The (110) surface of orthorhombic ReCoBe (#74) was studied in r²SCAN, where its γ_surf equals 3.4 J m-2.